r²SCAN+D3(BJ) gives In at the Pt position (InPt) in cubic Li2PtH6 (space group Fm-3m, #225) (1-in-8 replacement) a total magnetization of the cell of 1 μ_B and a largest local spin magnetic moment μ_spin of 0.120 μ_B. PBEsol predicts that Sc3Co2Pd (space group P4/mmm) has a formation enthalpy of -0.5 eV per atom. PBEsol gives a (110)-oriented slab of Mg3Ir2Ag (~11 Å thick, indexed on the ordered crystal's axes, outermost Ag replaced by Pd) a mean nearest-neighbor separation of 2.657 Å, an out-of-plane distance between the outermost atoms of 9.239 Å and a shortest interatomic distance between a substituted site and the remainder of the film of 2.640 Å. HSE06 predicts that monoclinic LiPoO2Br (space group P21/m, #11) has a calculated band gap of 4.3 eV. LDA (VWN) predicts that rhombohedral Ag3Cu4 (space group R-3m, #166) has a density of states within about 0.2 eV of the Fermi energy of 0.287 states/eV per atom. MACE-MPA-0 (machine-learned potential) predicts that triclinic ordered FeSbSe0.25S0.75 (space group P1, #1) has a formation enthalpy of -0.3 eV per atom. HSE06 predicts that RuPd3SiGe3 (space group Pm) (remark: doubtful: it includes the strain energy of another functional's geometry) has an E_mix (ref. RuPd3Ge4 and RuPd3Si4, both Pm) of 11.61 meV/atom. r2SCAN predicts that neutral Ni on the Sc site (NiSc) in cubic ScIrNiIn (space group F-43m, #216) (32-atom cell, chemical potentials of the pure elements) has a ΔEf of 2.4 eV. PBEsol predicts that a (100)-oriented slab of RhPt2Zn (~8 Å slab cut parallel to {110} of the tetragonal parent structure, with Ni occupying the outermost Pt sites) has a mean nearest-neighbor separation of 2.521 Å, an out-of-plane distance between the outermost atoms of 5.553 Å and a shortest interatomic distance between a substituted site and the remainder of the film of 2.463 Å. rMS-RPBEl gives the (10-10) surface of ScMoO2 (space group R-3m) (4.4 Å film) an electron work function of 3.7 eV. r2SCAN gives a (100)-oriented surface of monoclinic Ta4CS5 (space group C2/m, #12) (14.6 Å thick layer) a surface energy σ of 0.3 J/m². HSE06 gives Cr at the Sc position (CrSc) in perovskite YScO3 (1-in-8 replacement) a substitution energy of 3.3 eV.